Within DFT (r2SCAN), rhombohedral Hg2Mg2Se3Te (space group R3m) ((11-20)-plane biaxial strain: -2%) is found to have an ε_zz (z normal to the (11-20) plane) of 1.998 %.